Ag2Pt3HfSe6 (P-3m1)
functional: r2SCAN+rVV10
formation energy per atom: -0.61 eV per atom

Si32C31 (P-42m)
functional: hybrid DFT (HSE06)
formation energy per atom: -0.20 eV per atom

Ni2MnRe2TeO14 (P-31c)
functional: r2SCAN+U+rVV10
formation energy per atom: -1.57 eV per atom

Ni9ZnGa2 (P4/mmm)
functional: DFT (r2SCAN)
formation energy per atom: -0.22 eV per atom

Fe2PdAl2B2 (Cmmm)
functional: DFT (r2SCAN)
formation energy per atom: -0.46 eV per atom

Zr3Tl2C2 (R-3m)
functional: DFT (r2SCAN)
formation energy per atom: -0.66 eV per atom

Li2Sr2IF5 (P4/nmm)
functional: DFT (r2SCAN)
formation energy per atom: -3.43 eV per atom

CaCeAlSiO6 (R3)
functional: r2SCAN+U
formation energy per atom: -3.45 eV per atom

Ba6NiBi2 (Amm2)
functional: DFT (r2SCAN)
formation energy per atom: -0.56 eV per atom

Ca3LaH9 (P3m1)
functional: DFT (r2SCAN)
formation energy per atom: -0.66 eV per atom

HfPt5Al (P4/mmm)
functional: DFT (r2SCAN)
formation energy per atom: -1.03 eV per atom

Sb4B3N3 (P321)
functional: DFT (r2SCAN)
formation energy per atom: -0.80 eV per atom

Pt8Ag (P-31m)
functional: DFT (r2SCAN)
formation energy per atom: 0.02 eV per atom

angelellite (Fe4O3(AsO4)2)
functional: r2SCAN+U
formation energy per atom: -1.59 eV per atom

BaGa (Cmcm)
functional: r2SCAN+rVV10
formation energy per atom: -0.45 eV per atom

KSc27As24Te6 (P31m)
functional: r2SCAN+rVV10
formation energy per atom: -1.54 eV per atom

AgAl5Te2Se6 (P2)
functional: r2SCAN+rVV10
formation energy per atom: -0.78 eV per atom

Tl3AsS3 (R3m)
functional: r2SCAN+rVV10
formation energy per atom: -0.39 eV per atom

LaNi2Rh3 (P6/mmm)
functional: DFT (r2SCAN)
formation energy per atom: -0.36 eV per atom

Rb2HgCdF6 (I4/m)
functional: DFT (r2SCAN)
formation energy per atom: -2.44 eV per atom

Li2CdAl4Te8 (C2)
functional: r2SCAN+rVV10
formation energy per atom: -0.68 eV per atom

AsS3 (P321)
functional: r2SCAN+rVV10
formation energy per atom: -0.03 eV per atom

Rh2CuGa4 (R-3m)
functional: DFT (r2SCAN)
formation energy per atom: -0.46 eV per atom

MoOs3Al2 (P-3m1)
functional: DFT (r2SCAN)
formation energy per atom: -0.34 eV per atom